formula; symmetry; functional; energy of formation [eV per atom]
CrS₃Th; Pnma, orthorhombic; r2SCAN+rVV10; -1.77
BCr₆; R3̄m, rhombohedral; r²SCAN; 0.15
BCoO₆W; C2/m, monoclinic; r2SCAN+U; -1.88
InRu₂Sb₅; Cmc2₁, orthorhombic; r2SCAN+rVV10; -0.09
Ag₂CrSi; P4mm, tetragonal; r²SCAN; -0.07
O₄WZr; Imm2, orthorhombic; r²SCAN; -2.79
NO₅Ta; Cmme, orthorhombic; r2SCAN+rVV10; -1.53
AgS₃Ta; Cmcm, orthorhombic; r²SCAN; -0.80